RuIr₃ (P6₃/mmc, #194) / TM / DOS near EF (about ±0.4 eV) 1.097 states/eV per atom
SrHgSn (Cmc2₁, #36) / r2SCAN meta-GGA / DOS near EF (about ±0.4 eV) 0.169 states/eV per atom
CsLiFeS₂ (Cmme, #67), Br_S center, 1 in 12 / HSE06 hybrid DFT (remark: doubtful: the cells may be in different spin or electronic states, so their differences needn't come from the stated change) / theoretical largest spacing between adjacent energy levels near the Fermi level 1.649 eV / theoretical occupied-unoccupied gap 1.649 eV
Rb₃O₄F (100) (I4/mmm, #139), 6.1 Å film / HSEsol / DOS near EF (about ±0.2 eV) 0.504 states/eV per atom
CsVSSe2 (P-1), (100) surface, 10.9 Å film / r2SCAN meta-GGA / surface energy σ 0.2 J m-2
6R-tantalum disulphide (R3m, #160), Ca_Ta center (site 2 of 2), 1 in 8 / DFT-LDA / DOS near EF (about ±0.4 eV) 0.440 states/eV per atom
La₈AsSe₄S₃ (R-3m, #166), neutral Vac_La center (next to 1 As, 2 S and 3 Se), 32-atom cell, from the pure elements / HSE06 hybrid DFT (remark: doubtful: it includes the strain energy of another functional's geometry) / E_form 2.6 eV
CaZrIr₂ (110) (P4/mmm, #123), 9.1 Å film / v2-sregTM (remark: doubtful) / DOS near EF (about ±0.2 eV) 0.822 states/eV per atom
Ba2TaS2Se2 (I4/mmm), (100) surface, 9.5 Å film / rev-vdW-DF2 / theoretical band gap 0.0 eV
HfV₂Ga₄ (101) (I4/mmm, #139), 16.0 Å film / HSE06 hybrid DFT / work function 4.6 eV
Cr4Rh4Ni5 (I4/m), (110) surface, 19.4 Å film / r2SCAN+rVV10 / work function 4.3 eV
germanium(II) telluride (GeTe) (P3m1, #156), 2D sheet, 1 layer / r2SCAN+rVV10 (remark: doubtful) / IP 5.5 eV
TaCrGaC (P-6m2, #187) / HSE06 hybrid DFT / DOS near EF (about ±0.4 eV) 0.286 states/eV per atom / spin polarisation of the electronic states near the Fermi level 38.33 % / max. atomic spin moment ms 2.308 μ_B
Fe5PtPd3Ni (P4mm), (110) surface, 7.5 Å film / r2SCAN+rVV10 / DOS near EF (about ±0.2 eV) 0.693 states/eV per atom / spin polarisation of the electronic states near the Fermi level -65.63 % / max. atomic spin moment ms 3.420 μ_B
La₃P₂ (R-3m, #166) / r2SCAN meta-GGA / a 4.219 Å / c 31.76 Å / ρ 4.872 g cm⁻³ / average nearest-neighbor distance 2.924 Å / shortest interatomic contact 2.898 Å
NbWMo4 (Cmm2), (010) surface, 6.7 Å film / HSE12s+SOC / work function 4.8 eV